Calculated properties

Within PBE, hexagonal INi2Pr2 (P63/mmc, No. 194) is found to have a magnetization M of 1.03 μ_B/atom. HfVSe4 (P2/m) was studied in PBE+D3(BJ), where its magnetization M equals 0.19 μ_B/atom. Within PW91, a sheet of MnPSe3 (remark: not the ground state) is found to have a magnetization M of 0.99 μ_B/atom. Within rev-vdW-DF2, a sheet of monoclinic CrNbS2Se2 (P2/m, No. 10) (2 monolayers) is found to have a magnetization M of 0.41 μ_B/atom. Within rVV10, a sheet of SnMgTiTe4 (R3m) (1 layer) is found to have a magnetization M of 0.07 μ_B/atom. Within RPBE, the (11-20) face of hexagonal CoRh (P-6m2, No. 187) (4.0 Å thick film) is found to have a magnetization M of 1.46 μ_B/atom. Within PBE, the (100) surface of KMnP (P4/nmm) (9.5 Å film) (remark: not the ground state) is found to have a magnetization M of 0.75 μ_B/atom. Within PBEsol, the (010) face of orthorhombic Co5Fe6Ni (Cmmm, No. 65) (11.9 Å thick film) is found to have a magnetization M of 2.15 μ_B/atom. Within PBEsol, the (001) face of fcc Co (15.6 Å thick film) is found to have a magnetization M of 1.65 μ_B/atom. orthorhombic Al5CoPt3Ru (Amm2, No. 38) was studied in PBEsol, where its magnetization M equals 0.02 μ_B/atom. Within PBEsol, PbCrO4 (Cmmm) is found to have a magnetization M of 0.33 μ_B/atom. The (111) surface of Fe3Ge (Pm-3m) (8.3 Å film) was studied in PBE, where its magnetization M equals 1.65 μ_B/atom. Within PBEsol, the (10-10) face of L11 CoPt (R-3m, No. 166) (5.4 Å thick film) is found to have a magnetization M of 1.16 μ_B/atom. Within rev-vdW-DF2, a sheet of CrFeBr6 (R3) (2 layers) (remark: not the ground state) is found to have a magnetization M of 1.00 μ_B/atom. The (110) face of cubic AlCoCu (F-43m, No. 216) (7.7 Å thick film) was studied in LDA, where its magnetization M equals 0.45 μ_B/atom. Within PBE, the (100) face of tetragonal As2CuGd (P4/nmm, No. 129) (3.9 Å thick film) is found to have a magnetization M of 1.72 μ_B/atom.